DFT results

[MACE-MPA-0 (machine-learned potential)] monoclinic MnFe2Ni3 [C2/m, #12], uniaxial strain ∥ [100]: -2%: energy relative to the unstrained cell = 2.886 meV/atom, uniaxial stress, positive in tension = -3.973 GPa
[PBEsol] monoclinic ordered SnS0.5Te0.5 [Pm, #6], (010)-plane biaxial strain: -1.5%: energy relative to the unstrained cell = 2.906 meV/atom, mean in-plane stress, positive in tension = -0.950 GPa
[PET-OMat-S (machine-learned potential)] CuTe, two-dimensional crystal, +3% equibiaxial in-plane strain: energy relative to the unstrained cell = 15.50 meV/atom, mean in-plane stress, positive in tension = 2.266 N/m
[GFN1-xTB (tight binding)] monoclinic Co3NiSi8 [C2/m, #12], (001)-plane biaxial strain: +0.5%: energy relative to the unstrained cell = 0.353 meV/atom, mean in-plane stress, positive in tension = 0.784 GPa
[PBE] orthorhombic tridymite (SiO2) [C222_1, #20], uniaxial strain ∥ [100]: +1.6%: energy relative to the unstrained cell = 0.725 meV/atom, uniaxial stress, positive in tension = 0.945 GPa
[PBEsol] rhombohedral In7Te10 [R32, #155], (11-20)-plane biaxial strain: +1.2%: energy relative to the unstrained cell = 1.162 meV/atom, mean in-plane stress, positive in tension = 0.424 GPa
[PBEsol+D3] trigonal ordered Mg0.5Zn0.5O [P3m1, #156], (11-20)-plane biaxial strain: -0.75%: energy relative to the unstrained cell = 0.471 meV/atom, mean in-plane stress, positive in tension = -1.006 GPa
[PBEsol] Cu2ZnSnS4 [I-4], -2.25% uniaxial strain along [001]: energy relative to the unstrained cell = 1.612 meV/atom, uniaxial stress, positive in tension = -1.126 GPa
[PBE+D3] hexagonal AlBNP [P-6m2, #187], (0001)-plane biaxial strain: +1%: energy relative to the unstrained cell = 5.082 meV/atom, mean in-plane stress, positive in tension = 5.439 GPa
[r²SCAN] trigonal ordered Sn0.5Ge0.5 [P3m1, #156], (0001)-plane biaxial strain: -1%: energy relative to the unstrained cell = 2.646 meV/atom, mean in-plane stress, positive in tension = -1.325 GPa
[PBE] HfNBr, two-dimensional crystal, +3% equibiaxial in-plane strain: energy relative to the unstrained cell = 23.38 meV/atom, mean in-plane stress, positive in tension = 4.912 N/m
[SevenNet-l3i5 (machine-learned potential)] monoclinic Al7P3As4 [C2, #5], (001)-plane biaxial strain: +2%: energy relative to the unstrained cell = 6.611 meV/atom, mean in-plane stress, positive in tension = 2.363 GPa